Simulation summary

Crystal & Symmetry & System & Theory & Remark & Result \\
\hline
substitutional P (for Al) at the Al3Sc(111)/Si-terminated cubic SiC(111) (3C) coincidence interface & - & substitutional on Al (3.6 Å from the interface plane, one solute per 1.16 nm²), 4:13 commensurate cells, misorientation 13.9°, SiC strains 4.1% and 4.1% & DFT-r2SCAN & not checked against measurements; an idealized interface, with no sites tried inside the SiC & segregation energy relative to a substitutional site in bulk Al3Sc (negative = favorable segregation) -0.29 eV \\
single Mo adatom at a close-packed Mo(110) step with Cu occupying half of the edge sites in alternation & - & - & transition-state theory on r²SCAN+rVV10 & this method missed its lab check on barriers; the adatom is metastable, as it's lower once it enters or rearranges the surface; the slab's magnetism may be an artefact; the added element's arrangement is assumed; the prefactor is assumed, and may be tenfold off & step-edge exchange rate per path for adatom descent at 25 °C 230000 s⁻¹; step-edge exchange rate per path for adatom descent at 100 °C 5.7e+06 s⁻¹; step-edge exchange rate per path for adatom descent at 250 °C 2.2e+08 s⁻¹; step-edge exchange rate per path for adatom descent at 400 °C 1.7e+09 s⁻¹ \\
reaction Rh(C2H4)2(acac)* → Rh(C2H4)2* + acac* on Rh(211) precovered with 5.6 Al per nm² & - & 1.78 nm² cell, acac: acetylacetonate & harmonic transition-state theory on optB88-vdW//rev-vdW-DF2 & the same calculation in rev-vdW-DF2 missed its lab check on clean surfaces' barriers; may be too fast, as any rise to the separated fragments isn't counted & log10 of the reaction probability per gas-surface collision at 300 °C 0.0 \\
transition state in the aqueous oxidation of the Ge-Ge bond of Ge(SiH3)2(OH)-GeH3 (a cluster model of SiGe) by peracetic acid & - & 3 further explicit waters, etchant at 1 mol/L, one-step oxidation; at this point: 2 Ge-O bonds form, Ge-Ge breaks, O-O breaks and H transfer & ωB97M-V/SMD//B3LYP-D4 & - & WBI(Ge–Ge_leaving) 0.75; q_IAO(central Ge) 0.46 e; intrinsic atomic orbital (IAO) charge of the departing germanium 0.32 e; Wiberg bond index (WBI) for the incipient Ge–O bond 0.36 \\
gaseous FeH(CO)3 & - & name: tricarbonylhydridoiron & CCSD(T)//ωB97X-D3(BJ) & not checked against measurements; a large triples correction & adiabatic ionization potential 7.87 eV \\
amorphous Ga-Zn-O with Ga:Zn = 1:2 & - & O atom (bonded to 3 Ga; 2.99 Å from the defect) at an O vacancy holding one H (charge +1; as H on metal; the missing O was bonded to 1 Ga and 2 Zn; nearest metals Ga at 1.8 Å, Zn at 1.9 Å, Zn at 2.6 Å, Zn at 3.4 Å and Ga at 3.4 Å) & DFT-r2SCAN & not checked against measurements; a learned potential made the glass; without the cell's charged background, about 0.2 eV higher per unit of positive charge; with the core hole its sign may differ & initial-state O 1s core-level binding energy shift relative to the O average in the defect-free film 0.30 eV; ΔE_B(O 1s, initial state) with respect to the same site in the defect-free cell 0.16 eV \\
AlGa7As8 & F-43m, cubic & Cr atom occupying a Ga lattice site (Cr_Ga), atomically ordered alloy, substitution at the 4a Wyckoff site, 4 neighbouring As atoms, average site–As distance 2.46 Å & DFT-HSE06 & this method missed its lab check on levels & emission bandwidth at 300 K for electron capture by a center of charge 0 0.20 eV \\
monoclinic gallium oxide & - & Sn–O complex (Sn_Ga–O_i), charge 0, spin 1/2, on the Ga site with 6 O at a mean 2.00 Å, about C1 symmetry, nucleus: Ga with 5 O at 1.83 to 2.22 Å, 2.22 Å from the atom with the most spin & r²SCAN on HSE06 geometries & this charge is never the stable one & nuclear quadrupole coupling constant (NQCC) of gallium-69 22.5 MHz; atomic spin population (Voronoi partitioning) -0.007 electrons \\